Simulation summary

We ran HSE on the Ca–C complex (Ca_{Al}–C_{N}) in 2H-AlN (charge +1, spin 1/2, about Cs symmetry, nucleus: N with 4 Al at 1.87 to 1.90 Å, 5.18 Å from the atom with the most spin) (remark: this charge is never the stable one) and found that its a_iso(¹⁴N) is -4.84 MHz, its ¹⁴N dipolar HFCC A_dip (A∥ = A_iso + 2A_dip) is -2.49 MHz, its e²Qq/h (¹⁴N) is 0.41 MHz, its asymmetry of the EFG tensor is 0.52, its spin density integrated over the atom's Voronoi cell is -0.048 electrons and its PAW-sphere s spin population of the atom is -0.002 electrons.